DFT results

Q: What does GGA-PBEsol give for In2Pb (space group C2/m, no. 12)?
A: The atomic volume is 27 Å^3/atom.